Calculated properties

formula & case & functional & remark & result \\
\hline
conversion of the adsorbed aluminum complex Al(acac)Cl2 to AlCl2* and acac* on CoAl(110) terminated by a plane of aluminum and cobalt atoms & acac: acetylacetonate & RPBE//rev-vdW-DF2 & the reactant is unbound in this method, so this means little & E$_{TS}$ − E$_{IS}$, with the adsorbed reactant as initial state 0.69 eV \\
OH-terminated amorphous SiO$_2$ (4.1 OH nm⁻²) & reaction O-H* + Hf(NMe2)4 → O-Hf(NMe2)3* + HNMe2 (Hf(NMe2)4 = tetrakis(dimethylamido)hafnium) at a full inhibitor layer of dichlorodimethylsilane (bound by SiMe2Cl2 + H* → SiC2H6Cl* + HCl; 2.8 per nm²), less one molecule per cell,, 1.45 nm² surface unit cell & rev-vdW-DF2//r²SCAN+rVV10 & not checked against measurements; one patch of a glass that a learned potential made; the slab has a lower form & reaction energy with the products still adsorbed, referenced to the separated reactants -1.55 eV; E(separated products) − E(separated reactants) -1.05 eV \\